First-principles data

Q: What does mTASK give for a freestanding sheet of CrPS₃Te [C2/m, #12] (2 layers)?
A: The IP is 6.10 eV.

Q: What does r²SCAN+SOC give for Hf_Zr in ZrTaC₂ [R-3m, #166] (1 in 8) (remark: doubtful: it includes the strain energy of another functional's geometry)?
A: The energy of substitution is -0.15 eV.

Task: estimate the r²SCAN+SOC result for neutral V_Sc in Sc₃PtGa₅ [P-62m, #189] (27-atom cell).
Answer: density of states N(E) averaged over approximately EF ± 0.4 eV 0.321 states/eV per atom

Task: estimate the HSE06 hybrid DFT result for molybdenum ditelluride [P-6m2, #187].
Answer: electron band mass 0.52 m_e

Q: What does HSE06 hybrid DFT give for neutral Scᵢ in Sc₆Sn₂N [Fm-3m, #225] (36-atom cell)?
A: The density of states N(E) averaged over approximately EF ± 0.4 eV is 0.742 states/eV per atom.

Q: What does WC give for Sc₆RhTe₂ [P31m, #157]?
A: The density of states N(E) averaged over approximately EF ± 0.4 eV is 1.077 states/eV per atom.

Q: What does DFT (PBEsol) give for the (110) surface plane of MoCu [P4/mmm, #123] (5.4 Å film)?
A: The density of states N(E) averaged over approximately EF ± 0.2 eV is 1.469 states/eV per atom.

Q: What does DFT (PBEsol) give for a slab cut parallel to the (001) plane of CmAs (about 12 Å thick)?
A: The vacuum work function is 3.84 eV.

Q: What does rVV10 give for a freestanding sheet of ZrSnSe₄ [Imm2, #44] (1 layer)?
A: The energy of cleavage is 0.39 J m⁻².

Q: What does r2SCAN meta-GGA give for the (10-10) surface of MnFeSi [P-62m] (5.5 Å film)?
A: The density of states N(E) averaged over approximately EF ± 0.2 eV is 0.549 states/eV per atom, the spin polarisation of the electronic states near the Fermi level is -32.45 % and the maximum local spin moment is 3.633 Bohr magnetons.

Q: What does EV93 give for the (001) surface of CsAuTe [Pmma] (14.5 Å film)?
A: The EA is 1.43 eV.

Q: What does HSE03 give for the (10-10) surface of MgLaCu2 [P63/mmc] (4.0 Å film) (remark: doubtful)?
A: The density of states N(E) averaged over approximately EF ± 0.2 eV is 0.916 states/eV per atom.

Q: What does HSE06 hybrid DFT give for the (11-20) surface plane of SnGe₃C₂ [P3m1, #156] (7.2 Å film)?
A: The density of states N(E) averaged over approximately EF ± 0.2 eV is 0.166 states/eV per atom.

Task: estimate the DFT (PBEsol) result for the (100) surface plane of Pd₅Se [C2/m, #12] (7.7 Å film).
Answer: density of states N(E) averaged over approximately EF ± 0.2 eV 0.892 states/eV per atom

Q: What does r²SCAN+D3(BJ) give for P_S (site 2 of 3) in Zn₆S₃Se₂Te [Cm, #8] (1 in 9)?
A: The energy of substitution is 2.22 eV.

Task: estimate the DFT (PBEsol) result for Ti6ZnTe2 [P-62m].
Answer: enthalpy of formation -0.42 eV atom⁻¹

Task: estimate the r²SCAN+rVV10 result for Sn_Al (15-fold site) in Fe₃Al₂Si₃ [P-1, #2] (1 in 8) (remark: doubtful).
Answer: net μ_spin per cell 1 Bohr magnetons and maximum local spin moment 0.960 Bohr magnetons

Task: estimate the PBE0 result for Zn₆S₅Se [C2, #5].
Answer: calculated largest energy gap near the Fermi level 3.674 eV and calculated HOMO-LUMO energy gap ΔEHL 3.674 eV

Task: estimate the MACE-MPA-0 (machine-learned potential) result for Cd2Al3InO8 [R-3m].
Answer: polycrystalline transverse sound velocity 3.402 km s⁻¹ and Debye temperature ΘD from the average sound velocity 500.2 K

Task: estimate the DFT (PBEsol) result for Nb₄Mn₅Al [P4/mmm, #123].
Answer: atomic volume 13.6 Å^3/atom

Task: estimate the MACE-MPA-0 (machine-learned potential) result for Ti_Sc (12-fold site) in Sc₃Rh [Pnma, #62] (1 in 24).
Answer: energy of substitution 0.56 eV

Q: What does HSE06 hybrid DFT give for In substituting for Ga (site 2 of 5) in Ga5Al3N8 [Pm] (20% In)?
A: The calculated largest energy gap near the Fermi level is 3.089 eV and the calculated HOMO-LUMO energy gap ΔEHL is 3.089 eV.

Task: estimate the MGGAC result for neutral Rhᵢ in CaMg₈Rh₄ [C2/m, #12] (26-atom cell).
Answer: density of states N(E) averaged over approximately EF ± 0.4 eV 0.474 states/eV per atom

Task: estimate the r²SCANh result for Hg₂SeTe [I-42m, #121].
Answer: calculated energy gap 0.19 eV